## Br1 Fe2 P1 in R-3m
WC results
total magnetic moment per atom: 0.49 Bohr magnetons per atom

## Al1 B4 Nb1 in Pmmm
MACE-MPA-0 (machine-learned potential) results
K<sub>0</sub>: 282 GPa

## Zn3Se2Te in P3m1
PBE0@PBE results
calculated band-gap energy: 2.14 eV

## Al1 In1 P1 Sb1 in R3m, on the lattice of InGaPSb
PBE results
density of electronic states g(E) within roughly 0.2 eV on either side of the Fermi level: 0.074 states/eV per atom